First-principles data

DFT-PBEsol gives CuAgMg<sub>4</sub>(100) (I422) (13.0 Å film) an electronic density of states near the Fermi level (within about 0.2 eV) of 0.446 states/eV per atom. LDA+SOC predicts that a Ga-on-Zn substitution (Ga<sub>Zn</sub>) in ZnNi<sub>4</sub>U (F-43m) (1 in 4) (remark: doubtful: it includes the strain energy of another functional's geometry) has a substitutional energy of -0.24 eV. DFT-HSE06 predicts that a neutral As vacancy in ThCdNAs (R-3m) (32-atom cell, from the pure elements) (remark: doubtful: it includes the strain energy of another functional's geometry) has a formation energy of 1.94 eV. DFT-PBEsol gives Ir<sub>3</sub>Ca<sub>2</sub>O<sub>8</sub> (R-3m) an electronic density of states near the Fermi level (within about 0.4 eV) of 0.546 states/eV per atom. DFT-PBEsol gives CuAg<sub>8</sub>(0001) (R-3) (20.8 Å film) a vacuum work function of 4.53 eV. DFT-HSE06 predicts that a Pt-on-Rh substitution (Pt<sub>Rh</sub>) in B2 AlRh (Pm-3m) (1 in 16) has an electronic density of states near the Fermi level (within about 0.4 eV) of 0.252 states/eV per atom. DFT (LDA) predicts that AsP (P2<sub>1</sub>/m) has an electronic density of states near the Fermi level (within about 0.4 eV) of 0.196 states/eV per atom. r2SCAN+SOC gives neutral Mo on the Nb site (Mo<sub>Nb</sub>) in Mo<sub>5</sub>V<sub>5</sub>Nb<sub>2</sub> (C2/m) (36-atom cell, from the pure elements) (remark: doubtful: it includes the strain energy of another functional's geometry) a formation energy of -0.24 eV. DFT (LDA) predicts that AlPd<sub>8</sub>Fe<sub>2</sub> (C2/m) has an electronic density of states near the Fermi level (within about 0.4 eV) of 0.750 states/eV per atom, a near-E<sub>F</sub> spin polarization of -45.43 % and a maximum local spin moment of 3.218 Bohr magnetons. DFT-r2SCAN predicts that a Se-on-As substitution (Se<sub>As</sub>) in chalcopyrite BeGeAs<sub>2</sub> (1 in 20) has a substitutional energy of 0.69 eV. DFT-HSE06 gives NaCl-type CsF a calculated band gap of 7.39 eV. In the lab, CsF (Fm-3m) shows a band gap of 10.0 eV. DFT-HSE06 predicts that AuAgCs<sub>2</sub>Cl<sub>5</sub>F (Fmm2) has a theoretical density of 4.176 g cm⁻³, an average distance from each atom to its closest neighbor of 2.520 Å, a lattice parameter along the a axis of 10.57 Å, a unit cell dimension b of 11.51 Å and a c-axis lattice parameter of 10.03 Å.